With DFT-PBEsol, we obtain for a Mn-for-Cu substitution in CuAg$_{3}$Cl$_{4}$ in I-42m (substituted fraction x = 1/4) a lattice parameter a of 5.789 angstrom, a c-axis length of 11.39 angstrom, an avg. dopant–NN distance (4 neighbors) of 2.355 angstrom and a volume change per atom of 1.646 %.

With DFT (r2SCAN), we obtain for Ir substituting for Ta (3-fold site) in Ba5Ta4O15 in P-3m1 (1 in 4) (remark: doubtful: differences from other cells or methods may come from unequal k-meshes, smearings or other settings) a largest single-site spin moment (m$_{max}$) of 0.829 Bohr magnetons.

Calculations on a neutral Mn-on-Co antisite in CrMn2Co in P4/mmm (32-atom cell) with DFT-PBEsol (remark: doubtful) yield a density of states within about 0.4 eV of the Fermi energy of 0.834 states/eV per atom, a spin polarization near the Fermi level of 35.59 %, a total spin moment m$_{s}$ of the cell of 35.88 Bohr magnetons and a largest single-site spin moment (m$_{max}$) of 2.283 Bohr magnetons.

Calculations on MnBa$_{3}$Sb$_{2}$O$_{6}$ in P-3m1 with DFT-PBEsol yield a magnetic moment per atom of 0.4 Bohr magnetons per atom.

With r²SCAN-L, we obtain for VTiGe in I4/mmm a density of states within about 0.4 eV of the Fermi energy of 0.649 states/eV per atom.

With hybrid DFT (HSE06), we obtain for the (101) surface of Hf5Te4 in I4/m (14.1 Å film) a theoretical E$_{gap}$ of 0.0 eV.

Calculations on SnPb$_{3}$Se$_{3}$Te in P4mm with TPSS (remark: doubtful: it includes the strain energy of another functional's geometry) yield an E$_{form}$ of -0.5 eV atom⁻¹.

With PBEsol+DMFT, we obtain for Ti2W5C3N4 in P3m1 a max. long-lived d moment (PM state) of 0.186 Bohr magnetons and a max. instantaneous d moment of 1.532 Bohr magnetons.

With DFT-PBEsol, we obtain for SnIn$_{3}$Sr$_{3}$Ge$_{2}$H$_{3}$ in R3 a polycrystalline longitudinal sound velocity of 3.940 km/s, a polycrystalline transverse sound velocity of 2.381 km/s and a Debye temperature from elastic constants of 279.9 K.

Calculations on Au$_{5}$PdV$_{2}$ in I4/mmm with hybrid DFT (HSE06) (remark: doubtful: it includes the strain energy of another functional's geometry) yield an E$_{form}$ of -0.2 eV atom⁻¹.

Calculations on a (110)-oriented surface of In$_{3}$CuAu$_{2}$Y$_{2}$Ca in Amm2 (t$_{film}$ = 3.6 Å) with DFT (r2SCAN) yield a density of states within about 0.2 eV of the Fermi energy of 0.723 states/eV per atom.

Calculations on MoTiC in I4$_{1}$md with DFT-PBEsol yield an E$_{form}$ of -0.5 eV atom⁻¹.